DFT results

[DFT-r2SCAN] orthorhombic yttrium copper aluminum germanide Y₂Cu₄AlGe₃ (C222), Sb-for-Ge substitution (Sb_{Ge}) (5-fold site), 1 in 9: cell length a = 5.678 Å, b = 5.686 Å, c lattice constant = 10.48 Å, average nearest-neighbor distance at the 5-coordinate dopant site = 2.572 Å, per-atom volume change ΔV/V_0 = 1.756 %
[r2SCAN+rVV10] Sn2Sb2Se5 (P-3m1), Ge substituting for Sb, 1 in 8: cell length a = 4.092 Å, c lattice constant = 16.48 Å, average nearest-neighbor distance at the 6-coordinate dopant site = 2.876 Å, per-atom volume change ΔV/V_0 = -1.801 %
[DFT-r2SCAN] Sr4Bi2O (P21/m): cell length a = 7.067 Å, b = 7.401 Å, c lattice constant = 9.900 Å
[DFT-PBEsol] monoclinic cobalt hafnium germanide Co₂Hf₃Ge₄ (C2/m): cell length a = 9.968 Å, b = 3.969 Å, c lattice constant = 7.577 Å, mass density = 11.10 g/cm^3, nearest-neighbor distance averaged over all atoms = 2.432 Å, conventional unit cell angle β = 109.6 °